Calculated properties

At the DFT-r2SCAN level, MnZnTi2O6 (space group R3) shows a lattice parameter a of 5.099 Å and a cell length c of 14.03 Å.
At the DFT-r2SCAN level, Hf2CSn (space group R-3m) shows a lattice parameter a of 3.350 Å and a cell length c of 21.65 Å.